Calculated properties

With r2SCAN+D3(BJ)-ATM, we obtain for P substituting for S (next to 1 Cu and 3 Rh) in Rh3Cu3S8 (R-3m) (3.12% P) a density of states within about 0.4 eV of the Fermi level of 0.564 states/eV per atom.
With LDA, we obtain for the point defect Al_Cu in B2 PdCu (substitution level 1/16) a density of states within about 0.4 eV of the Fermi level of 0.721 states/eV per atom.